| crystal | space group | case | method | WF [eV] |
|---|---|---|---|---|
| monoclinic V$_{2}$W$_{5}$ (0 0 1) | No. 12 | 20.6 Å film | GGA-PBEsol | 4.0 |
| tetragonal Ti$_{4}$AuZn (1 1 0) | No. 123 | 8.5 Å film | GGA-PBEsol | 4.2 |